DFT results

According to AM05, CrRe3Fe2Al2 (space group Fmmm) (remark: doubtful: it includes the strain energy of another functional's geometry) has an energy of mixing ΔE$_{mix}$ (reference states: Cr$_{2}$FeAl and Re$_{2}$FeAl, both in space group Pmmm) of -5.602 meV atom⁻¹.